{"compound": "monoclinic ZrO₂", "space_group": "P2₁/c, No. 14", "system": "substitutional hafnium on the zirconium site paired with substitutional titanium on the zirconium site (Hf_Zr–Ti_Zr), charge -1, spin 1/2, about C1 symmetry, nucleus: Zr with 7 O at 2.06 to 2.29 Å, 3.43 Å from the atom with the most spin", "method": "DD-PBE0 on HSE06 geometries", "remark": "not checked against measurements", "quadrupolar coupling constant of ⁹¹Zr [MHz]": -20.1}